unmodified tungsten (110), ordered monolayer of the phosphonic acid C18H39O3P (R-PO(OH)2 → RPO3* + H2, R = octadecyl), areal density 4.72 nm⁻², 1-molecule supercell by rev-vdW-DF2 (remark: not checked against measurements) => energy of reaction per attached molecule starting from the unfunctionalised substrate and the gas (negative if downhill) -4.89 eV, SAM formation energy per area vs the unfunctionalized surface and gas-phase precursor (favorable when negative) -23.1 eV/nm², bare-substrate work function 5.07 eV
amorphous InGaO_x (In/Ga = 3/1), In atom (with a share of the trapped electrons; neighbours O at 2.12, 2.13, 2.27, 2.48 and 2.52 Å; nearest metal In at 2.98 Å; 3.8 Å from the defect) at interstitial H (charge -1; as a hydroxyl; nearest metals In at 2.6 Å, In at 2.8 Å, In at 2.8 Å, In at 2.9 Å and Ga at 3.0 Å) by LAK ΔSCF on r2SCAN geometries (remark: not checked against measurements; a learned potential made the glass; the structure isn't a minimum in HSE06; it may ionize in a larger cell; metals trap two of the electrons, and in HSE06 such forms are almost never as stable as charge +1; includes a lasting rearrangement of the glass; without the cell's charged background, about 0.2 eV higher per unit of positive charge) => In 3d XPS binding energy shift vs. the mean over In atoms in the defect-free film -0.26 eV
interstitial H in amorphous InGaZnO₄ (cooling rate of 270 × 10¹² K/s), model 3 (168 atoms/cell), Fermi level at EC, reservoir ½H₂ by DFT-HSE06 (remark: a learned potential made the glass; not checked against measurements) => formation energy E^f[X^q] of the lowest-energy site, q = +1 -1.40 eV, E_form at the most stable site (q = -1, hydride only for q = -1) 0.66 eV
BH₃/Ru(0001) by detailed balance with unit sticking on r2SCAN+rVV10//rev-vdW-DF2 (remark: the same calculation in rev-vdW-DF2 missed its lab check on binding energies) => lg(k_des/s⁻¹) at T = 200 °C -18.6, lg(k_des/s⁻¹) at T = 300 °C -12.4, lg(k_des/s⁻¹) at T = 400 °C -8.1